First-principles data

Task: estimate the DFT (PBEsol) result for a sheet of CuSn3O4 (+6% uniaxial strain in its plane, at right angles to a shortest lattice vector, other dimensions held).
Answer: total magnetic moment per atom 0.08 μ_B/atom

Q: What does DFT (PBEsol) give for tetragonal MnFeNi₆ in P4/mmm?
A: The total magnetic moment per atom is 1.25 μ_B/atom.

Task: estimate the DFT-LDA result for tetragonal SmPd₂Ga₂ in I4/mmm.
Answer: total magnetic moment per atom 1.19 μ_B/atom

Task: estimate the PBE+U result for Bi2Fe2Ni2O9 in P21/c.
Answer: total magnetic moment per atom 0.00 μ_B/atom

Q: What does PBE+U give for orthorhombic SrPbMn₄O₆ in Cmmm?
A: The total magnetic moment per atom is 1.45 μ_B/atom.

Q: What does DFT (PBEsol) give for tetragonal FePd₆Au in P4/mmm (biaxially strained by +1.5% in the (110) plane, cell otherwise fixed)?
A: The total magnetic moment per atom is 0.59 μ_B/atom.

Task: estimate the PBE+U result for orthorhombic KMnTiF₇ in Cmcm.
Answer: total magnetic moment per atom 0.50 μ_B/atom

Task: estimate the vdW-DF-cx result for tetragonal Fe₂AuGa in P4/mmm (at the lattice parameters of Re₂AuGa).
Answer: total magnetic moment per atom 1.24 μ_B/atom

Q: What does DFT (PBEsol) give for monoclinic Fe₇Co₄Ni₃ in Pm (strained +0.75% in shear between [001] and [010])?
A: The total magnetic moment per atom is 1.82 μ_B/atom.

Q: What does DFT (PBEsol) give for orthorhombic CoPt₂Ni in Pmmm (-3% equibiaxial strain in (001))?
A: The total magnetic moment per atom is 0.80 μ_B/atom.

Task: estimate the DFT (PBE) result for hexagonal LuCo₄Ni in P-6m2.
Answer: total magnetic moment per atom 0.99 μ_B/atom

Q: What does DFT (PBE) give for monoclinic MnFe₅Sn₂Ge₂ in Cm (uniaxial [100] strain of +3%)?
A: The total magnetic moment per atom is 1.12 μ_B/atom.

Q: What does r2SCAN meta-GGA give for NiAs-type manganese monotelluride?
A: The total magnetic moment per atom is 0.00 μ_B/atom.

Task: estimate the DFT-LDA result for CoNi2Al3 in P4/mmm (+2% biaxial strain in the (001) plane, other dimensions held).
Answer: total magnetic moment per atom 0.04 μ_B/atom

Q: What does DFT (PBE) give for rhombohedral SrTi₂HfO₆ in R32 (at 1.5 GPa)?
A: The total magnetic moment per atom is 0.15 μ_B/atom.

Task: estimate the DFT (PBEsol) result for orthorhombic TiMoRuCo in Pmmm (at the lattice parameters of WMoRuCo).
Answer: total magnetic moment per atom 0.00 μ_B/atom